First-principles data

WC-type niobium(III) nitride, -2.4% biaxial (0001) strain at constant perpendicular cell length; GGA-PBE; mean NN distance: 2.204 Å; minimum first-shell distance around Nb: 2.204 Å; largest Nb–ligand distance in the first coordination shell: 2.204 Å
A15 Mo3Pt [Pm-3n, #223], -2.4% uniaxial deformation along [111], cell otherwise fixed; GGA-PBEsol; mean NN distance: 2.531 Å; minimum first-shell distance around Mo: 2.460 Å; largest Mo–ligand distance in the first coordination shell: 3.069 Å
gamma-Nb4N3 [I4/mmm], +1.5% biaxial strain in the (110) plane, other dimensions held; GGA-PBE; mean NN distance: 2.204 Å; minimum first-shell distance around N: 2.195 Å; largest N–ligand distance in the first coordination shell: 2.217 Å
AuCdSb [F-43m, #216], +2.4% uniaxial deformation along [001], cell otherwise fixed; GGA-PBE; mean NN distance: 2.914 Å; minimum first-shell distance around Au: 2.914 Å; largest Au–ligand distance in the first coordination shell: 2.914 Å
GeS, sheet; GGA-PBE; mean NN distance: 2.424 Å; thickness excluding van der Waals radii: 2.564 Å; a-axis length: 3.654 Å; lattice constant b: 4.469 Å; average S-site bond length (3 nearest neighbors): 2.453 Å
palladium difluoride (PdF2) [P42/mnm, #136], in the CoF2 lattice; GGA-PBEsol; mean NN distance: 1.963 Å; average Pd-site bond length (6 nearest neighbors): 2.025 Å
Ag5Pb2O6 [P-31m, #162], -3.6% uniaxial deformation along [0001], cell otherwise fixed; GGA-PBE; mean NN distance: 2.149 Å; minimum first-shell distance around Ag: 2.093 Å; largest Ag–ligand distance in the first coordination shell: 2.288 Å
LaScGe [I4/mmm, #139], in the LaScSb lattice; GGA-PBEsol; mean NN distance: 3.078 Å; average Ge-site bond length (9 nearest neighbors): 3.168 Å
KSrWNbO6 [F-43m, #216], in the KCaWNbO6 lattice; r²SCAN; mean NN distance: 2.135 Å; average Sr-site bond length (12 nearest neighbors): 2.806 Å
barium metatitanate (BaTiO3) [Pm-3m, #221], in the SrTiO3 lattice; GGA-PBEsol; mean NN distance: 2.109 Å; average Ba-site bond length (12 nearest neighbors): 2.755 Å
Fe2CoPt3Ni2 [Pmm2], +6.75% shear strain between [001] and [010]; GGA-PBE; mean NN distance: 2.544 Å; minimum first-shell distance around Fe: 2.529 Å; largest Fe–ligand distance in the first coordination shell: 2.821 Å
Zn2SnGeO6 [R3, #146], +1.5% biaxial (10-10) strain at constant perpendicular cell length; GGA-PBEsol; mean NN distance: 1.962 Å; minimum first-shell distance around Sn: 2.048 Å; largest Sn–ligand distance in the first coordination shell: 2.147 Å
YLuO3 [P3m1, #156], +3.6% equibiaxial strain in (0001); GGA-PBE (remark: doubtful); mean NN distance: 2.275 Å; minimum first-shell distance around O: 2.174 Å
TiF3 [R-3c], on the lattice of InF3; GGA-PBEsol; mean NN distance: 1.971 Å; average Ti-site bond length (6 nearest neighbors): 1.971 Å
MnCo4Ni3 [P-4m2, #115], +2% uniaxial deformation along [001], cell otherwise fixed; GGA-PBE; mean NN distance: 2.494 Å; minimum first-shell distance around Mn: 2.513 Å; largest Mn–ligand distance in the first coordination shell: 2.572 Å
Zn3Ga2O6 [R3m, #160], under +1.5% shear between [11-20] and [1-100]; GGA-PBE; mean NN distance: 1.979 Å; minimum first-shell distance around Zn: 1.992 Å; largest Zn–ligand distance in the first coordination shell: 1.999 Å
MgZn2O3 [P63mc, #186], +2.4% uniaxial deformation along [1-100], cell otherwise fixed; GGA-PBEsol; mean NN distance: 1.990 Å; minimum first-shell distance around Zn: 1.993 Å; largest Zn–ligand distance in the first coordination shell: 2.000 Å
Hf2Zr2Se3S5, 2D slab, isotropic in-plane strain of +1.5%; GGA-PBE; mean NN distance: 2.599 Å; thickness excluding van der Waals radii: 3.211 Å; minimum first-shell distance around Hf: 2.558 Å; largest Hf–ligand distance in the first coordination shell: 2.707 Å
Fe3CoPt3Ni5 [Pmm2, #25], +3% biaxial (001) strain at constant perpendicular cell length; GGA-PBEsol; mean NN distance: 2.599 Å; minimum first-shell distance around Fe: 2.599 Å; largest Fe–ligand distance in the first coordination shell: 2.631 Å
Zr5AgSb3 [P63/mcm, #193], +1.6% uniaxial deformation along [11-20], cell otherwise fixed; GGA-PBE; mean NN distance: 2.927 Å; minimum first-shell distance around Sb: 2.978 Å; largest Sb–ligand distance in the first coordination shell: 3.141 Å
Lu2ZnS4 [Fd-3m, #227], in the Lu2CdS4 lattice; GGA-PBEsol; mean NN distance: 2.518 Å; average Zn-site bond length (4 nearest neighbors): 2.446 Å
Li2Ca4ZnCd [R-3m, #166], +3% biaxial (0001) strain at constant perpendicular cell length; GGA-PBEsol; mean NN distance: 3.252 Å; minimum first-shell distance around Ca: 3.194 Å; largest Ca–ligand distance in the first coordination shell: 3.839 Å
ZnSiN2 [Pna21], on the lattice of ZnGeN2; GGA-PBE; mean NN distance: 1.881 Å; average Si-site bond length (4 nearest neighbors): 1.807 Å
MgZnSc4O8 [F-43m, #216], in the MgZnIn4O8 lattice; r²SCAN; mean NN distance: 2.106 Å; average Sc-site bond length (6 nearest neighbors): 2.153 Å